{"compound": "GaN", "system": "Fe_Ga-Be_i associate, charge +1, spin 2, about Cs symmetry, nucleus: N with 1 Be at 1.65 Å, 3 Ga at 1.98 to 2.03 Å and 1 Fe at 2.19 Å, 2.19 Å from the atom with the most spin, mean of 2 alike", "method": "r²SCAN on HSE06 geometries", "remark": "the sign means little, as η is near 1", "quadrupolar coupling constant CQ for nitrogen-14 [MHz]": -0.79}
{"compound": "AlN", "system": "Si_Al-Vac_N associate, charge -3, spin 1/2, about Cs symmetry, nucleus: N with 3 Al at 1.80 to 1.82 Å, 2.66 Å from the atom with the most spin, mean of 2 alike", "method": "PBEsol on HSE06 geometries", "remark": "the sign means little, as η is near 1", "quadrupolar coupling constant CQ for nitrogen-14 [MHz]": 0.19}